Simulation summary

clean NiAl(110) surface, ordered monolayer of the phosphonic acid C12H24F3O3P (R-PO(OH)2 → RPO3H* + ½ H2, R = 12,12,12-trifluorododecyl), molecular coverage 4.33 nm⁻², 1 per periodic cell by optB88-vdW on rev-vdW-DF2 geometries (remark: not checked against measurements) → reaction energy per molecule (from the uncoated surface and the gas, negative if favourable) -3.92 eV